Q: What does BEEF-vdW give for Pb5Se2Te3 [C2/m]?
A: The calculated width of the largest electronic gap close to EF is 0.677 eV and the calculated E_gap (HOMO-LUMO) is 0.677 eV.